o-HfO2 (space group Pca21), point defect V_O, 4-fold Hf-coordinated O site, mean distance 2.18 Å, total magnetic moment 1 μB for q = +1 and 0 μB for q = 0, metastable configuration for q = +1 by HISS (remark: such barriers missed their lab check, and real ones can be far lower) => classical electron capture barrier at charge +1 from the configuration coordinate diagram 0.49 eV, Marcus barrier height for electron trapping at the defect with charge +1 0.42 eV